Ca₃MnN₄ (space group Pmn2₁, orthorhombic) by DFT (r2SCAN) -> bare plasma frequency ωpl 0.64 eV, rms electron group velocity at EF 0.83 ×10⁵ m/s, resistivity–mean free path product (ρλ) 105 ×10⁻¹⁶ Ω m², ħω_p,min 0.47 eV, ħω_p (max) 0.86 eV, ρ0λ along the best axis 63.1 ×10⁻¹⁶ Ω m²